Computed values

stepped Rh(211) with one top-plane Rh atom replaced by H, H at the vacancy edge, cost of creating the vacancy included / RPBE on rescaled rev-vdW-DF2 geometries (remark: the same calculation in rev-vdW-DF2 missed its lab check on pure metals) / E_sub(H_Rh), references ½ H2 gas and solid Rh: -0.11 eV / segregation energy relative to the equivalent site 4.5 Å below the surface (negative if this site is favored): -1.85 eV
α-AlF3(01-12) carrying one AlF3 adspecies, ligand transfer F* + AlCl(CH3)2 → CH3* + AlFCl(CH3), which hands CH3 to the added Al atom (originally bonded to 5 F; already with 1 CH3 in place of as many F), 1.92 nm² slab cell / rev-vdW-DF2//r2SCAN+rVV10 (remark: r2SCAN+rVV10 missed its lab check on barriers; a higher saddle may lie on the way; a lower path may exist; the barrier may be largely the molecule's release from another site; the saddle covers only part of the step) / activation energy from the adsorbed state: 1.55 eV / TS energy relative to separated reactants: -0.39 eV / reverse activation energy from the adsorbed products: 1.95 eV / effective activation energy Ea,eff (largest uphill climb from any state to a later one, desorption included): 2.62 eV